Computed values

When the reaction WCl5 → WCl4* + Cl* (dissociative adsorption) on Nb(110) clean surface (1.23 nm² cell) is calculated with r²SCAN+rVV10 (remark: this method missed its lab check on barriers; other bonds change too), the reverse barrier is 0.88 eV.